(110) Cs2GeBr6 surface (Fm-3m, No. 225), 7.5-Å-thick slab
functional: r2SCAN+SOC
remark: doubtful: it includes the strain energy of another functional's geometry
surface energy σ: 0.11 J/m²

TaRh3, film, in (0001) orientation,, ~11 Å thick, outermost Rh replaced by Ni
functional: HSE06 hybrid DFT
WF: 4.76 eV

In2Ga6N7Sb (Pm, No. 6), neutral lithium interstitial defect, calculated in a cell of 32 atoms
functional: SG4
DOS within ~0.4 eV of E_F: 0.105 states/eV per atom

CoNiCuAl2 (P3m1, No. 156)
functional: PET-OMat-S (machine-learned potential)
lowest ω_opt(Γ) (< 0 if imaginary): 136.0 cm-1

(010) In2PAs surface (Pmc21, No. 26), 7.3-Å-thick slab
functional: DFT (PBEsol)
calculated smallest valence-to-conduction band gap at the same k-point: 0.854 eV

UReB3 (P63/mmc), Hf substituting for U, 1 in 6
functional: SCAN+rVV10
DOS within ~0.4 eV of E_F: 0.489 states/eV per atom

SrYAgSTe2 (Cmcm, No. 63)
functional: DFT (PBEsol)
calculated largest eigenvalue gap in the neighborhood of the Fermi level: 0.702 eV
calculated electronic gap between occupied and empty levels: 0.702 eV

Re2SSe2Te (P-1, No. 2)
functional: HISS
effective mass of electrons: 1.40 mₑ

SrHfO3 (Cmcm), Ce substituting for Sr (4-fold site), 1 in 8
functional: DFT (PBEsol)
unit-cell parameter a: 8.083 Å
lattice parameter b: 8.153 Å
unit-cell parameter c: 8.193 Å
average nearest-neighbor distance at the 4-coordinate dopant site: 2.454 Å
ΔV/V (per-atom volumes): -0.098 %

TaSeTe (P3m1, No. 156), nanosheet, thickness of 4 layers
functional: rVV10
DOS within ~0.2 eV of E_F: 0.683 states/eV per atom

MnCr2TeO8 (Cmmm), neutral Cr vacancy, 24-atom cell
functional: r2SCAN+rVV10
remark: not the ground state
DOS within ~0.4 eV of E_F: 0.201 states/eV per atom
total magnetic moment per cell: 12 Bohr magnetons
largest local spin magnetic moment μ_spin: 2.664 Bohr magnetons

WVO4 (Pbcn, No. 60)
functional: DFT (PBEsol)
remark: not the ground state; doubtful
formation enthalpy: -2.21 eV atom⁻¹

Nb2MoAlC2 (P3m1, No. 156), neutral molybdenum-on-aluminum antisite (next to 6 Al, 3 Mo and 3 Nb), 48-atom supercell, elemental reference states
functional: vdW-DF2
remark: doubtful: it includes the strain energy of another functional's geometry
E_f: 1.45 eV

InAl4BAs6 (P3m1, No. 156), germanium incorporated on the arsenic sublattice (site 4 of 6), site fraction 1/24
functional: SOGGA
remark: doubtful: it includes the strain energy of another functional's geometry
energy of substitution: 1.22 eV

SrCa3Au2Zn6 (Pm)
functional: r2SCAN meta-GGA
DOS within ~0.4 eV of E_F: 0.534 states/eV per atom

Ti2CuAl3 (R-3m), neutral Cu vacancy, 48-atom cell
functional: HSE06 hybrid DFT
DOS within ~0.4 eV of E_F: 0.645 states/eV per atom

Hf3Pd3BiSb2 (P-62m)
functional: r2SCAN meta-GGA
formation enthalpy: -0.47 eV atom⁻¹

Co2Ni2PdPt5Cu6 (P1, No. 1)
functional: DFT (PBEsol)
mean atomic volume: 12.6 A^3/atom

HgTe (P3221), Na substituting for Hg, 1 in 12
functional: DFT (PBEsol)
energy of substitution: -0.62 eV

MgRuNiAl (F-43m), (110) surface, 8.4 Å film
functional: HSE12
remark: doubtful
DOS within ~0.2 eV of E_F: 0.368 states/eV per atom

(100) WPt2Ni surface (I4/mmm, No. 139), 7.6-Å-thick slab
functional: HSE06 hybrid DFT
remark: doubtful: it includes the strain energy of another functional's geometry
surface energy σ: 2.64 J/m²

Ba2Zn4Ga3Si (P-4m2), neutral Ga vacancy (5-fold site), 30-atom cell, from the pure elements
functional: MACE-MPA-0 (machine-learned potential)
E_f: 1.22 eV

(101) Y4ScAg5 surface (P4/mmm, No. 123), 10.3-Å-thick slab
functional: DFT-LDA
DOS within ~0.2 eV of E_F: 0.953 states/eV per atom

FeSbSe (P21/c), (001) surface, 11.3 Å film
functional: DFT (PBEsol)
remark: doubtful
electron affinity: 4.48 eV

CdSiP2 (I-42d), Sb substituting for Si, 1 in 8
functional: r2SCAN meta-GGA
energy of substitution: 2.28 eV

AgCuO2 (P63/mmc, No. 194), neutral hydrogen interstitial defect, 32-atom supercell, elemental reference states
functional: DFT (PBEsol)
remark: doubtful
E_f: -0.62 eV

PtAu7 (Fm-3m, No. 225), neutral vacant gold site (next to 12 Au), calculated in a cell of 32 atoms
functional: SOGGA11
DOS within ~0.4 eV of E_F: 0.310 states/eV per atom

(110) CrZn4 surface (I4/m, No. 87), 12.6-Å-thick slab
functional: HSE12s
WF: 3.94 eV

MgNi3F8 (R-3m, No. 166), nanosheet, thickness of 2 layers
functional: r2SCAN+rVV10
average nearest-neighbor distance: 2.000 Å
distance between the outermost atomic planes: 6.107 Å
average interlayer spacing: 4.152 Å

CaPtAl (P4/nmm), (100) surface, 4.2 Å film
functional: DFT (PBEsol)
WF: 2.76 eV

YZrZn2 (Fm-3m, No. 225)
functional: PET-MAD-S 1.6 (machine-learned potential)
remark: without LO-TO splitting
ω_max(Γ): 177 cm-1

(001) GdNi4As2 surface (P42/mnm, No. 136), 9.3-Å-thick slab
functional: HSE06 hybrid DFT
remark: doubtful: it includes the strain energy of another functional's geometry
surface energy σ: 1.17 J/m²